crystal  space group  case  functional  result
TlCa4O5  I4/m  -  r2SCAN+rVV10  polarization contrast in reflectance at 633 nm 11 points
monoclinic Ca$_{2}$Ho$_{3}$Se$_{6}$  C2/m  -  r2SCAN+rVV10  polarization contrast in reflectance at 633 nm 2 points
cubic CuZr$_{4}$S$_{8}$  F$\bar{4}$3m  -  DFT-r2SCAN  polarization contrast in reflectance at 633 nm 0 points; mean imaginary relative permittivity ε″ due to interband transitions in the 800–2500 nm range 1.14; spectrally averaged (700–1350 nm) volume-normalised absorption of a small nanosphere in water 2.1 μm² per μm³; spectrally averaged (400–700 nm) volume-normalised absorption of a small nanosphere in water 13.1 μm² per μm³
Sc3AlN  Pm-3m  -  DFT-r2SCAN  polarization contrast in reflectance at 633 nm 0 points; mean imaginary relative permittivity ε″ due to interband transitions in the 800–2500 nm range 5.0; spectrally averaged (700–1350 nm) volume-normalised absorption of a small nanosphere in water 2.37 μm² per μm³; spectrally averaged (400–700 nm) volume-normalised absorption of a small nanosphere in water 13.1 μm² per μm³
orthorhombic La$_{2}$MoN$_{3}$  Immm  -  DFT-r2SCAN  polarization contrast in reflectance at 633 nm 18 points; mean imaginary relative permittivity ε″ due to interband transitions in the 800–2500 nm range 6.6; spectrally averaged (700–1350 nm) volume-normalised absorption of a small nanosphere in water 6.2 μm² per μm³; spectrally averaged (400–700 nm) volume-normalised absorption of a small nanosphere in water 20.4 μm² per μm³
orthorhombic TiOBr  Pmmn  -  DFT-r2SCAN  polarization contrast in reflectance at 633 nm 54 points
perovskite CaRuO$_{3}$  -  wavelength: 633, thickness: 10  DFT-r2SCAN  polarization contrast in reflectance at 633 nm 2 points
tetragonal Ba$_{2}$O  P4/nmm  -  DFT-r2SCAN  polarization contrast in reflectance at 633 nm 13 points
monoclinic Sc$_{5}$S$_{6}$  C2/m  -  DFT-r2SCAN  polarization contrast in reflectance at 633 nm 9 points; mean imaginary relative permittivity ε″ due to interband transitions in the 800–2500 nm range 9.2; spectrally averaged (700–1350 nm) volume-normalised absorption of a small nanosphere in water 29.9 μm² per μm³; spectrally averaged (400–700 nm) volume-normalised absorption of a small nanosphere in water 11.7 μm² per μm³
monoclinic La$_{4}$GeAsTe$_{2}$  P2/m  -  DFT-r2SCAN  polarization contrast in reflectance at 633 nm 3 points; CIELAB a* − b* 1.9
tetragonal Sr$_{3}$Ta$_{2}$O$_{7}$  I4/mmm  -  DFT-r2SCAN  polarization contrast in reflectance at 633 nm 43 points; CIELAB a* − b* -22.5
monoclinic Cs$_{4}$Rb$_{2}$O  P2$_{1}$/m  -  DFT-r2SCAN  polarization contrast in reflectance at 633 nm 8 points; mean imaginary relative permittivity ε″ due to interband transitions in the 800–2500 nm range 4.15; spectrally averaged (700–1350 nm) volume-normalised absorption of a small nanosphere in water 52.2 μm² per μm³; spectrally averaged (400–700 nm) volume-normalised absorption of a small nanosphere in water 10.7 μm² per μm³
NbMoS4  R3m  -  DFT-r2SCAN  polarization contrast in reflectance at 633 nm 11 points
La4HfN5  I4  -  DFT-r2SCAN  polarization contrast in reflectance at 633 nm 2 points; mean imaginary relative permittivity ε″ due to interband transitions in the 800–2500 nm range 2.84; spectrally averaged (700–1350 nm) volume-normalised absorption of a small nanosphere in water 12.0 μm² per μm³; spectrally averaged (400–700 nm) volume-normalised absorption of a small nanosphere in water 6.8 μm² per μm³
tetragonal TbS$_{2}$  P4/nmm  -  r2SCAN+rVV10  polarization contrast in reflectance at 633 nm 52 points
orthorhombic Sc$_{3}$ZrN$_{4}$  Cmmm  wavelength: 633, thickness: 10  DFT-r2SCAN  polarization contrast in reflectance at 633 nm 0 points
rhombohedral LiY$_{3}$Te$_{4}$  R$\bar{3}$m  -  r2SCAN+rVV10  polarization contrast in reflectance at 633 nm 3 points; mean imaginary relative permittivity ε″ due to interband transitions in the 800–2500 nm range 11.5; spectrally averaged (700–1350 nm) volume-normalised absorption of a small nanosphere in water 22.3 μm² per μm³; spectrally averaged (400–700 nm) volume-normalised absorption of a small nanosphere in water 7.6 μm² per μm³
tetragonal KBaCu$_{2}$Te$_{4}$  I4mm  wavelength: 633, thickness: 10  DFT-PBEsol  polarization contrast in reflectance at 633 nm 15 points; CIELAB a* − b* 20.2
rhombohedral LaReN$_{3}$  R$\bar{3}$c  -  DFT-r2SCAN  polarization contrast in reflectance at 633 nm 1 points
tetragonal Cs$_{2}$Rb$_{4}$O  I4/mmm  -  DFT-r2SCAN  polarization contrast in reflectance at 633 nm 22 points; mean imaginary relative permittivity ε″ due to interband transitions in the 800–2500 nm range 7.0; spectrally averaged (700–1350 nm) volume-normalised absorption of a small nanosphere in water 48.2 μm² per μm³; spectrally averaged (400–700 nm) volume-normalised absorption of a small nanosphere in water 17.3 μm² per μm³
cubic ScZrOs$_{2}$  Fm$\bar{3}$m  -  DFT-r2SCAN  polarization contrast in reflectance at 633 nm 0 points; mean imaginary relative permittivity ε″ due to interband transitions in the 800–2500 nm range 10.2; spectrally averaged (700–1350 nm) volume-normalised absorption of a small nanosphere in water 9.0 μm² per μm³; spectrally averaged (400–700 nm) volume-normalised absorption of a small nanosphere in water 7.6 μm² per μm³
rhombohedral MgSb$_{3}$O$_{6}$  R$\bar{3}$  -  r2SCAN+rVV10  polarization contrast in reflectance at 633 nm 1 points
monoclinic Ho$_{5}$S$_{7}$  C2/m  -  DFT-r2SCAN  polarization contrast in reflectance at 633 nm 7 points; mean imaginary relative permittivity ε″ due to interband transitions in the 800–2500 nm range 3.3; spectrally averaged (700–1350 nm) volume-normalised absorption of a small nanosphere in water 10.9 μm² per μm³; spectrally averaged (400–700 nm) volume-normalised absorption of a small nanosphere in water 2.7 μm² per μm³
monoclinic Mg$_{2}$Sn$_{9}$O$_{13}$  C2/m  -  DFT-r2SCAN  polarization contrast in reflectance at 633 nm 54 points; mean imaginary relative permittivity ε″ due to interband transitions in the 800–2500 nm range 1.1; spectrally averaged (700–1350 nm) volume-normalised absorption of a small nanosphere in water 4.3 μm² per μm³; spectrally averaged (400–700 nm) volume-normalised absorption of a small nanosphere in water 22.8 μm² per μm³